B3LYP run on CoCO3 (cobaltous carbonate) in R-3c, rhombohedral, Cu replacing Co (Cu(Co)), 1 out of 8 (remark: doubtful) finished: calculated largest spacing between adjacent energy levels near the Fermi level = 2.077 eV, calculated E_LUMO − E_HOMO = 2.057 eV, M_tot per cell = 4 Bohr magnetons, max. atomic spin moment ms = 2.718 Bohr magnetons
GGA-PBE run on ZnNiNb3 in I4mm, tetragonal finished: elastic stiffness coefficient c33 = 250.3 GPa, elastic stiffness coefficient c44 = 49.24 GPa